Formula, Space group, System, Method, Remark, Result
c-BP, -, Ge incorporated on the B sublattice, HSE06 hybrid DFT, this charge state isn't settled, "nearest-neighbour Ge–P distance, charge state 0 2.20 Å; distance of the Ge atom from the lattice site, charge 0 0.01 Å"
aqueous cleavage of the Ge-S bond of Ge(OH)3-SGeH3 (a cluster model of sulfur-passivated germanium) by HCl, -, "associative reaction path, 1 M etchant as a preformed complex, 3 added explicit waters", ωB97M-V/SMD//B3LYP-D4, this method missed its lab check, "ΔEel(separated reactants → reactant complex) -51.1 kJ/mol; electronic energy ΔE of transition state 1 (hydrogen transfer and Ge–Cl bond formation) referenced to the free reactants 22.1 kJ/mol; ΔE_elec of the intermediate (adduct) vs. separated reactants 19.0 kJ/mol; ΔE(TS2, Ge–S cleavage) relative to separated reactants 16.9 kJ/mol; ΔE_elec of the product complex vs. separated reactants -17.7 kJ/mol"
the reaction SiH3OCH(CH2N(CH3)2)(CH3)* → SiH2OCH(CH2N(CH3)2)(CH3)* + H* on Cu(111), -, -, r²SCAN+rVV10//rev-vdW-DF2, not checked against measurements, ΔE of reaction with adsorbates at infinite separation -1.14 eV
Ga2O3 in the amorphous phase, -, "H atom (neighbours Ga at 1.59 Å (which has 4 O), Ga at 2.12 Å (4 O), Ga at 2.14 Å (5 O); nearest O at 2.49 and 2.56 Å) at an O vacancy holding one H (charge 0; as H on metal; the missing O was bonded to 3 Ga; nearest metals Ga at 1.7 Å, Ga at 1.9 Å, Ga at 2.1 Å, Ga at 2.8 Å and Ga at 3.1 Å)", LAK on r²SCAN geometries, not checked against measurements; a learned potential made the glass; this form is never the stable one in HSE06, isotropic hyperfine coupling a_iso(¹H) 47.3 MHz; ¹H hyperfine coupling tensor principal component (smallest in magnitude) 42.4 MHz; ¹H hyperfine interaction along the principal axis of second-strongest coupling 44.5 MHz; principal ¹H hyperfine coupling constant of greatest magnitude 55.0 MHz
the gas-phase dissociation MoO2F2 → MoO2F + F, -, -, ωB97M-V//ωB97X-D3(BJ), not checked against measurements, "bond strength (BDE, 0 K) 5.55 eV"
"single hydrogen atom at an oxygen vacancy site in amorphous In-Ga-Zn oxide, cation ratio In:Ga:Zn = 3:2:1", -, "charge state +1, H bonded to two In atoms (1.93 and 1.97 Å), closest O 2.66 Å away from H", r2SCAN meta-GGA, a learned potential made the glass; this method's wavenumbers just missed their lab check, frequency of the highest harmonic H mode 1204 cm-1; q_Bader(H) -0.46 e
"Gd:ZrO2 in the antipolar Pbca phase, 6.25 cation% Gd, with compensating V_O on 1.56% of O sites", -, "εxx = εyy = +2% referred to the polar phase's (001) plane, this phase's own lowest-energy orientation, one SQS realization, Zr30Gd2O63", DFT (PBEsol), not checked against measurements, energy above the polar Pca2_1 film -15.3 meV per formula unit
beta-Si3N4, -, "pair made of C incorporated on the N sublattice and C incorporated on the Si sublattice, charge 0, spin 1/2, on the N site with 3 Si at a mean 1.73 Å, about Cs symmetry, nucleus: N with 1 C at 1.53 Å and 2 Si at 1.77 Å, 2.51 Å from the atom with the most spin, mean of 2 alike", PBEsol on HSE06 geometries, -, ¹⁴N isotropic hyperfine coupling constant 9.78 MHz; ¹⁴N anisotropic hyperfine constant b (A∥ = a + 2b) 1.77 MHz; N↑ − N↓ in the atom's Voronoi cell 0.032 electrons
"La,Ta-codoped polar orthorhombic ZrO2 (Pca2₁) with 6.25% La and 6.25% Ta on the cation sites", -, "biaxially strained (0%) (001) film, one Zr28La2Ta2O64 special quasi-random supercell, monodomain state, direction 1 the long axis and direction 3 the polar axis, with P measured from fluorite", r2SCAN meta-GGA, not checked against measurements, elastic stiffness C44 81 GPa; elastic stiffness C55 73 GPa; elastic stiffness C66 110 GPa
"P42/nmc-phase HfO2 whose cation sites are 12.5% Al and whose O sites are 3.12% vacant, the vacancies compensating the dopant", -, "εxx = εyy = +2% referred to the polar phase's (111) plane, this phase's own lowest-energy orientation, one SQS realization, Hf28Al4O62", r2SCAN meta-GGA, "not checked against measurements; the tetragonal cell is distorted, and is tetragonal only on average", ⟨ε∞⟩ 4.41
solid AlF3, R-3c, etch reaction AlF3(s) + 3 HBr(g) → AlBr3(g) + 3 HF(g), RPBE//r²SCAN+rVV10, only r2SCAN+rVV10 has a lab check's verdict, ΔE_overall per atom removed 2.40 eV
gas-phase dissociative ionization e⁻ + CMe4 → CH2tBu⁺ (rearranged) + H + 2 e⁻, -, parent molecule: neopentane, CCSD(T)//ωB97X-D3(BJ), -, thermochemical threshold Eth(0 K) 10.95 eV
cleavage of the NO–N bond in gas-phase N2O, -, parent molecule: nitrous oxide, ωB97M-V//ωB97X-D3(BJ), not checked against measurements, "bond strength (BDE, 0 K) 4.88 eV"
α-cristobalite SiO2(101) with 4.9 single silanols per nm², -, "surface O atom (bonded to H and Si, and to Al of the adsorbate; donating an H bond to O; 0.1 Å below the adsorbate-free surface's top heavy atom) beside intact adsorbed AlMe2Cl, coverage 0.61 per nm²", HSE06 ΔSCF on r²SCAN+rVV10 geometries, "its lab check passed, but had no case like this", "O 1s core ionization energy (relative to the vacuum level of the surface with no adsorbate, calibrated using one experimental peak) 539.60 eV; EB(O 1s) − EB(substrate O 1s) 1.65 eV"
elementary step C2* → 2C* on CoAl(110) terminated by both Al and Co, -, -, r²SCAN+rVV10//rev-vdW-DF2, not checked against measurements; the program warned about an electronic state; the slab's lower magnetic state isn't used, ΔE of reaction with adsorbates at infinite separation -0.33 eV
isolated neutral Fe–Sb atom pair, -, "lowest state found, E(AB) − E(A) − E(B)", scalar-relativistic r²SCAN, not checked against measurements, interatomic potential energy U(r) at r = 0.3 Å 8351.3 eV; interatomic potential energy U(r) at r = 0.35 Å 5638.5 eV; interatomic potential energy U(r) at r = 0.4 Å 3941.6 eV; interatomic potential energy U(r) at r = 0.45 Å 2847.7 eV; interatomic potential energy U(r) at r = 0.5 Å 2062.7 eV; interatomic potential energy U(r) at r = 0.6 Å 1098.5 eV
amorphous In-Ga oxide (In:Ga = 1:2), -, metal atom (of those within 4 Å) whose 1s level changes most at an O vacancy (charge +2), r²SCAN ΔSCF, not checked against measurements; a learned potential made the glass; some sites include a lasting rearrangement of the glass, 1σ width of the Ga 2p core-level shift (CLS) distribution for the 6 sites where that species is Ga 0.49 eV
amorphous HfO2 with 6.7 OH per nm², -, "surface Hf atom (bonded to 6 O, and to N of the adsorbate; 1.4 Å below the adsorbate-free surface's top heavy atom) beside intact adsorbed Zr(NMe2)4, coverage 0.84 per nm²", r²SCAN+rVV10, "one small patch, and a learned potential made the glass; at best metastable, as a reacted form is lower; a bond of the surface opens", smallest bonded Hf–O distance 2.05 Å; Hf-O bond length (max) 2.29 Å; Hf–N bond length to the adsorbate 2.32 Å
In on B's site in free-standing monolayer h-BN, -, -, HSE06 hybrid DFT, "depends on the cell's size; a lower bound, as the guest's own compounds aren't counted; not checked against measurements", "formation enthalpy of the neutral defect in the B-rich limit, with the In chemical potential set by solid In 6.87 eV; formation enthalpy of the neutral defect in the N-rich limit, with the In chemical potential set by solid In 4.20 eV"
gas-phase dissociation AuMe(CNMe)⁺ → Au(CNMe)⁺ + CH3, -, CNMe: methyl isocyanide, ωB97M-V//ωB97X-D3(BJ), not checked against measurements, reaction energy for dissociation at 0 K 1.47 eV
N_O in amorphous In-Ga oxide (In:Ga = 1:5), -, "on a fourfold-coordinated O site with Ga (1.91, 2.06, 2.07 Å) and In (2.33 Å) neighbors in the pristine host", HSE06 (relaxed in HSE06), "a learned potential made the glass; not checked against measurements, and a related check on crystals missed; one site in one model", "O vacancy filling energy relative to ½N2 (q = 0 empty, q = -1 filled, EF at the CBM, negative if exothermic) -0.75 eV; O vacancy filling energy relative to ½N2 (q = +2 empty, q = -1 filled, EF at the CBM, negative if exothermic) -1.12 eV"
wurtzite BeO, P63mc, "vacancy of Be next to interstitial H, in its lowest form at each charge", DD-r²SCAN, not checked against measurements, "(0/−1) charge transition level above the VBM 2.76 eV; pressure coefficient of ε(0/-1) − EV 1 meV/GPa; d(EC − ET)/dp, 0/-1 level 50 meV/GPa"
gaseous CH2FBr, -, name: bromofluoromethane, ωB97X-D3(BJ), -, θ_H-C-H 113 deg
amorphous In-Ga oxide (In:Ga = 1:1), -, "O atom (bonded to 2 In and 1 Ga; 2.37 Å from the defect) at interstitial H (charge -1; as H on metal; nearest metals Ga at 1.6 Å, In at 1.9 Å, Ga at 2.7 Å, In at 2.9 Å and Ga at 3.0 Å)", r2SCAN meta-GGA, such values missed their lab check; a learned potential made the glass; usually not the lowest form at this charge, ¹⁷O quadrupole coupling C_Q (eQV_zz/h) 3.40 MHz; asymmetry parameter of the nuclear quadrupole interaction 0.29
isolated ZnO(10-10) slab of 6 cation planes built from the P6_3mc wurtzite phase, -, 5 adsorbed H2O per face in a 2×1 cell (34 Å²), LDA on r²SCAN+rVV10 geometries, the same calculation in r2SCAN+rVV10 missed its lab check, "surface energy (mean of both faces, relative to the crystal and free H2O at 0 K) -1.99 J m-2; binding energy per adsorbed H2O relative to the pristine film (negative for favorable binding) -1.310 eV"
disordered RuO2 on Ru(0001) with an OH density of 3.8 nm⁻² (ruthenium native-oxide model), -, "reaction MoCl5 → MoCl4* + Cl* at a full inhibitor layer of acetic acid (bound by AcOH + OH* → C2H3O2* + H2O; 3.8 per nm²), in-plane cell area 1.57 nm², pressure of the gas 10 Pa", transition-state theory on optB88-vdW//r²SCAN+rVV10, not checked against measurements; its electronic state is in doubt; one patch of a glass that a learned potential made; other bonds change too; with estimated vibrations, "log10 of the forward rate constant from the adsorbed state (s⁻¹) at 400 °C 11.7; log10 of the reverse rate constant in s⁻¹ at 400 °C 8.5; log10(forward TOF / s⁻¹) at 400 °C, without the back reaction 4.1"
"Al-substituted rutile TiO2 (16-f.u. supercell, 2 Al_Ti, 1 oxygen vacancy)", -, "most stable of the arrangements considered, (100) epilayer, +2% equibiaxial strain, symmetry P1, directions of the ideal rutile lattice, one domain at 0 K, strain held constant", DFT-LDA, "the same calculation in r2SCAN+rVV10 missed its lab check; the rutile cell can't hold a distortion that may lower it; the cell is polar, so this may be a frozen ferroelectric's response; undoped rutile TiO2 comes out much too soft", average static dielectric constant 111; static dielectric constant εs normal to the film plane 75.1; static dielectric constant along a 75.4; zero-frequency dielectric constant for E ∥ b 94.0; zero-frequency relative permittivity for E ∥ c 165
amorphous CaMgSi2O6 with one added Ni atom, -, "for q = +1, averaged over cells with only the lowest-energy site of each counted", r2SCAN meta-GGA, this method missed its lab check; a learned potential made the glass, NN distance around Ni 2.00 Å
solid Ru(C5Me5)(C11H11) (C11H11 has SMILES Cc1ccc(C)[c-]2cccc12), -, "molecular crystal, space group P21/c, 4 formula units per primitive cell", r²SCAN+rVV10//rev-vdW-DF2, the same calculation in rev-vdW-DF2 missed its lab check on differences between like compounds, "E_sub (no ZPE or thermal corrections) 128.2 kJ/mol; molar enthalpy of sublimation at T = 298 K, taken as the electronic sublimation energy minus 2RT 123.2 kJ/mol"
an O vacancy near the interface of amorphous SiO2 on amorphous InGaZnO4 (model 2), -, "0.4 Å into the amorphous SiO2 from interface 1, total charge +1, reaction: H in the O vacancy → the vacancy + H on a nearby anion", HSE06 hybrid DFT, one path at one site in one model; an end point may not be fully relaxed; may include a change elsewhere in the stack; the products have a lower arrangement; not checked against measurements, energy change of the reaction (products minus reactants) 2.19 eV
InGaZnO4, P2/m, "Si on Ga's site next to Si on Ga's site, Ga and Zn ordered in rows, charge +2", r2SCAN meta-GGA, such values missed their lab check, "O 1s ΔBE (initial state, defective minus perfect crystal, 2-atom average at 1.4 Å from the defect center) 0.69 eV; O 1s ΔBE (initial state, defective minus perfect crystal, 4-atom average at 2.4 Å from the defect center) 1.06 eV; O 1s ΔBE (initial state, defective minus perfect crystal, 2-atom average at 3.4 Å from the defect center) 0.97 eV"
SiClN(C(CH3)(NCH3))(CH3)* → SiN(C(CH3)(NCH3))(CH3)* + Cl* on the Si-terminated CoSi2(111) surface, -, -, harmonic transition-state theory on r²SCAN+rVV10//rev-vdW-DF2, the same calculation in rev-vdW-DF2 missed its lab check on barriers, log10(kf/s⁻¹) at 200 °C -1.6; log10(kf/s⁻¹) at 300 °C 1.0; log10(kf/s⁻¹) at 400 °C 2.8; log10 of the reverse reaction rate per site in s⁻¹ at unit coverages and 300 °C -1.0